First-principles data

## MnHg₂F₆ [P4₂/mnm, tetragonal]
PBE+U results
ΔHf: -2.12 eV/atom

## K₂NiF₅ [C2/m, monoclinic]
DFT (r2SCAN) results
magnetic moment per atom: 0.00 Bohr magnetons per atom

## Mn2SiTeO7 [Cm], -1.6% biaxial strain in the (001) plane
DFT (PBEsol) results
atomic volume: 11.6 Å³/atom

## Y₂SeTe₂ [P6̄m2, hexagonal]
DFT (PBE) results
θD^el: 171.7 K